Simulation summary

[PBEsol] monoclinic Hf2ZrCBN (Pc, monoclinic), 2/2 superlattice: avg. distance from N to its 6 NNs = 2.307 Å, avg. distance from B to its 6 NNs = 2.352 Å